DFT results

Compound	Space group	Theory	Result	expt.
Nb₄NiSi	P4/mcc	r2SCAN	mass per unit volume 7.96 g/cm^3; formation energy with respect to competing phases 41 meV/atom; crystal binding energy relative to isolated atoms 6.24 eV atom⁻¹; total DOS at the Fermi energy 0.86 per eV per atom	-
cubic CsPbBr3	Pm-3m	r2SCAN+rVV10	mass per unit volume 4.73 g/cm^3; formation energy with respect to competing phases 36 meV/atom; crystal binding energy relative to isolated atoms 3.12 eV atom⁻¹	CsPbBr3 (orthorhombic, Pnma): density 4.87 g/cm³ (300 K)